Simulation summary

Within optB88-vdW//r²SCAN+rVV10, the reaction [C2H3O2]* + RuCp2 → C5H5* + [C2H3O2]Ru(C5H5) (RuCp2 = bis(cyclopentadienyl)ruthenium) at a full inhibitor layer of acetic acid (bound by AcOH + OH* → C2H3O2* + H2O; 3.4 per nm²) on amorphous SiO2 with 4.1 OH per nm² (1.45 nm² cell) (remark: not checked against measurements; one patch of a glass that a learned potential made; the separated products may be too high; the slab has a lower form) is found to have a reaction energy (from the separated reactants to the separated products) of 2.45 eV. An Y-on-Si substitution in zincblende Si0.5Ge0.5 (ordered alloy, total magnetic moment 0 μB for q = +1 and 1 μB for q = 0) was studied in DD-r²SCAN, where its mass-weighted displacement ΔQ between the charge states (+1/0) equals 9.43 amu^½ Å and its largest displacement of an atom between the charge states (+1/0) equals 0.69 Å.